DFT (PBE) gives substitutional Mo on the Ta site in 6H-Ba4Ta2O9 (space group No. 176) (substituted fraction x = 1/4) a total magnetization of the cell of 1 Bohr magnetons and a maximum atom-resolved spin moment of 0.865 Bohr magnetons.
DFT (PBEsol) predicts that substitutional Co on the Li site in InLiO (space group No. 123) (25% Co substitution) has a total magnetization of the cell of 1.004 Bohr magnetons and a maximum atom-resolved spin moment of 0.928 Bohr magnetons.
DFT (PBEsol) gives neutral W on the S site in a sheet of WSSe (36-atom supercell) a total magnetization of the cell of 2 Bohr magnetons and a maximum atom-resolved spin moment of 1.157 Bohr magnetons.
DFT (PBE) gives a neutral Si vacancy in willemite-II trisilicon tetranitride (28-atom supercell) a total magnetization of the cell of 4 Bohr magnetons and a maximum atom-resolved spin moment of 0.235 Bohr magnetons.
DFT (PBE) gives substitutional Cl on the O site (site 2 of 2) in BaCaW2O8 (space group No. 5) (substituted fraction x = 1/16) a total magnetization of the cell of 1 Bohr magnetons.
DFT (PBEsol) predicts that a neutral O interstitial in nickelous oxide (space group No. 166) (28-atom supercell) has a total magnetization of the cell of 0.001 Bohr magnetons and a maximum atom-resolved spin moment of 1.219 Bohr magnetons.
MS2 predicts that substitutional Sn on the Sb site in schafarzikite-type zinc antimonite (substituted fraction x = 1/8) (remark: doubtful) has a total magnetization of the cell of 1 Bohr magnetons.
r2SCAN meta-GGA gives Pb substituting for Ga in AgGaTe2 (space group I-42d) (1 in 8) (remark: doubtful) a total magnetization of the cell of 0.500 Bohr magnetons and a maximum atom-resolved spin moment of 0.047 Bohr magnetons.
PBE+U predicts that Sn substituting for Ge in MgCoGeO4 (space group Imma) (1 in 4) has a total magnetization of the cell of 0.000 Bohr magnetons and a maximum atom-resolved spin moment of 2.729 Bohr magnetons.
DFT (PBE) predicts that substitutional C on the N site (site 3 of 4) in Y6ScAlN8 (space group No. 12) (12.5% C substitution) has a total magnetization of the cell of 1 Bohr magnetons and a maximum atom-resolved spin moment of 0.472 Bohr magnetons.
DFT (PBEsol) gives Bi substituting for Ge (site 1 of 2) in Ge3SiO8 (space group C2/m) (1 in 9) (remark: doubtful) a total magnetization of the cell of 0.926 Bohr magnetons.
DFT-LDA gives a neutral Sc vacancy (site 1 of 2) in Sc2InGaO6 (space group R3) (40-atom cell) a total magnetization of the cell of 3 Bohr magnetons and a maximum atom-resolved spin moment of 0.458 Bohr magnetons.
rev-vdW-DF2 gives substitutional Sb on the Te site (site 3 of 3) in Mo2STe3 (space group No. 156) (16.7% Sb substitution) (remark: doubtful) a total magnetization of the cell of 0.215 Bohr magnetons and a maximum atom-resolved spin moment of 0.130 Bohr magnetons.
DFT (PBEsol) predicts that a neutral Te vacancy (next to 3 Mn and 1 Zn) in MnZnTe2 (space group No. 160) (28-atom supercell) (remark: not the ground state; doubtful) has a total magnetization of the cell of 35 Bohr magnetons.
DFT (PBEsol) predicts that substitutional Bi on the Te site in cadmium(II) telluride (space group No. 156) (substituted fraction x = 1/18) (remark: doubtful) has a total magnetization of the cell of 0.499 Bohr magnetons and a maximum atom-resolved spin moment of 0.104 Bohr magnetons.
DFT (PBEsol) predicts that neutral Fe on the Co site in alpha′-CoFe (32-atom supercell) has a total magnetization of the cell of 71.54 Bohr magnetons and a maximum atom-resolved spin moment of 2.703 Bohr magnetons.
r2SCAN meta-GGA gives a neutral In vacancy in ScInN2 (space group No. 166) (28-atom supercell) (remark: doubtful: the moment doesn't fit the electron count, so bands are partly filled on this k-mesh) a total magnetization of the cell of 2.266 Bohr magnetons and a maximum atom-resolved spin moment of 0.209 Bohr magnetons.
r2SCAN meta-GGA gives Al substituting for Cd (next to 4 Se) in Cd4Se3Te (space group Pmm2) (25% Al) (remark: doubtful) a total magnetization of the cell of 0.303 Bohr magnetons and a maximum atom-resolved spin moment of 0.077 Bohr magnetons.
optB88-vdW predicts that substitutional Y on the Zr site (site 2 of 2) in HfZr3O8 (space group No. 25) (substituted fraction x = 1/6) (remark: doubtful: the moment doesn't fit the electron count, so bands are partly filled on this k-mesh) has a total magnetization of the cell of 0.656 Bohr magnetons and a maximum atom-resolved spin moment of 0.072 Bohr magnetons.
HSE06+D3(BJ) predicts that substitutional Sb on the Se site (site 7 of 7) in BGSe (space group No. 7) (substituted fraction x = 1/14) (remark: doubtful) has a total magnetization of the cell of 0.000 Bohr magnetons and a maximum atom-resolved spin moment of 0.000 Bohr magnetons.
DFT (PBEsol) predicts that a neutral Al vacancy in aluminium nitride (space group No. 166) (32-atom supercell at +0.8% (111) epitaxial strain) (remark: doubtful) has a total magnetization of the cell of 0.901 Bohr magnetons.
r2SCAN meta-GGA predicts that a neutral In interstitial in Sc2YInO6 (space group No. 146) (40-atom supercell) has a total magnetization of the cell of 1 Bohr magnetons and a maximum atom-resolved spin moment of 0.081 Bohr magnetons.
r2SCAN+D4 gives a neutral P interstitial in Ga4AsPSb2 (space group No. 6) (32-atom supercell) a total magnetization of the cell of 1 Bohr magnetons and a maximum atom-resolved spin moment of 0.192 Bohr magnetons.
PBE+D3(BJ) gives substitutional Se on the Cl site in LiInAsCl (space group No. 160) (substituted fraction x = 1/7) (remark: doubtful) a total magnetization of the cell of 0.034 Bohr magnetons and a maximum atom-resolved spin moment of 0.002 Bohr magnetons.
TPSS predicts that As substituting for Ge (site 1 of 2) in Si3Ge2Sn (space group P3m1) (12.5% As) (remark: doubtful) has a total magnetization of the cell of 0.020 Bohr magnetons and a maximum atom-resolved spin moment of 0.001 Bohr magnetons.
PBE+D3(BJ) predicts that a neutral Cl vacancy (site 1 of 2) in aluminium trichloride (space group No. 12) (32-atom supercell at -1.5% (001) epitaxial strain) has a total magnetization of the cell of 1 Bohr magnetons and a maximum atom-resolved spin moment of 0.091 Bohr magnetons.
DFT (PBEsol) predicts that substitutional Fe on the Zn site (site 2 of 2) in Mg2Zn3O5 (space group No. 44) (substituted fraction x = 1/9) (remark: doubtful: the moment doesn't fit the electron count, so bands are partly filled on this k-mesh) has a total magnetization of the cell of 4.297 Bohr magnetons and a maximum atom-resolved spin moment of 3.591 Bohr magnetons.
DFT (PBE) gives Se substituting for I (4-fold site) in CsI3 (space group Pnma) (1 in 24) a total magnetization of the cell of 1 Bohr magnetons and a maximum atom-resolved spin moment of 0.151 Bohr magnetons.
DFT (PBEsol) predicts that substitutional Sn on the In site (4-fold site) in In2CS (space group No. 156) (5.56% Sn-doped, at a (0001) biaxial strain of +1% (ordered structure's axes)) (remark: doubtful) has a total magnetization of the cell of 0.334 Bohr magnetons and a maximum atom-resolved spin moment of 0.058 Bohr magnetons.
PBE+D3(BJ) gives substitutional Si on the Ga site (site 4 of 4) in Ga4TeSe3 (space group No. 156) (25% Si substitution) (remark: doubtful) a total magnetization of the cell of 0.108 Bohr magnetons and a maximum atom-resolved spin moment of 0.021 Bohr magnetons.
r2SCAN meta-GGA predicts that substitutional N on the O site (site 5 of 7) in stannic pyrophosphate (space group No. 2) (substituted fraction x = 1/28) has a total magnetization of the cell of 1 Bohr magnetons and a maximum atom-resolved spin moment of 0.522 Bohr magnetons.
PBE+D3(BJ) predicts that a neutral N vacancy (site 1 of 8) in SiGe5N8 (space group No. 6) (28-atom supercell) has a total magnetization of the cell of 0.945 Bohr magnetons and a maximum atom-resolved spin moment of 0.064 Bohr magnetons.